Calculated properties

Nb4N3 (I4/mmm), dissolved Sc, element-rich limits at μ_i = μ_i(pure element) or where a vacancy formation energy reaches zero, other compounds neglected | RPBE on r2SCAN geometries (remark: the same calculation in r2SCAN missed its lab check) | activation energy for Nb-vacancy-mediated diffusion at equilibrium under Nb-rich conditions, referenced to the most stable site 4.72 eV | N-rich equilibrium activation enthalpy of diffusion via V_Nb, with its most stable site as the zero of energy 3.35 eV